The $\mathrm{O_{N}}$ defect (next to 6 Mo) in TaMoCN [P3m1] (doped with 12.5% oxygen) was studied in r2SCAN meta-GGA, where its average DOS within approximately ±0.4 eV of the Fermi level equals 0.338 states/eV per atom.

TiNbCN [R3m] was studied in GGA-PBE, where its average DOS within approximately ±0.4 eV of the Fermi level equals 0.350 states/eV per atom.

Within GGA-PBE, CaIn$_2$Si$_2$ [P2] is found to have an average DOS within approximately ±0.4 eV of the Fermi level of 0.206 states/eV per atom.

Within GGA-PBEsol, Ti6BSi2 [P-62m] is found to have an average DOS within approximately ±0.4 eV of the Fermi level of 0.700 states/eV per atom.

CuBr$_2$ [C2/m] (biaxially strained by -0.8% in the (001) plane) was studied in GGA-PBE, where its average DOS within approximately ±0.4 eV of the Fermi level equals 0.616 states/eV per atom.

Within GGA-PBEsol, a neutral B interstitial in MgScB4 [Pmmm] (24-atom cell) is found to have an average DOS within approximately ±0.4 eV of the Fermi level of 0.200 states/eV per atom.

Mo substituting for Zr (site 1 of 2) in HfZr2TiSi4 [Pm] (1 in 8) was studied in GGA-PBE, where its average DOS within approximately ±0.4 eV of the Fermi level equals 0.388 states/eV per atom.

Within rev-vdW-DF2, NbWSe4 [P-6m2] is found to have an average DOS within approximately ±0.4 eV of the Fermi level of 0.429 states/eV per atom.

Within r2SCAN+rVV10, the neutral $\mathrm{V_{S}}$ defect (site 2 of 3) in TaMoS$_3$Se [P3m1] (periodic cell with 24 atoms) is found to have an average DOS within approximately ±0.4 eV of the Fermi level of 0.390 states/eV per atom.

Si$_2$CGe [P6$_3$mc] was studied in r2SCAN meta-GGA, where its average DOS within approximately ±0.4 eV of the Fermi level equals 0.168 states/eV per atom.

TiNb$_2$Al$_9$ [C2/m] was studied in GGA-PBE, where its average DOS within approximately ±0.4 eV of the Fermi level equals 0.271 states/eV per atom.

Within r2SCAN+rVV10, ordered NbS$_{1.5}$Se$_{0.5}$ [P3m1] (remark: doubtful) is found to have an average DOS within approximately ±0.4 eV of the Fermi level of 0.666 states/eV per atom.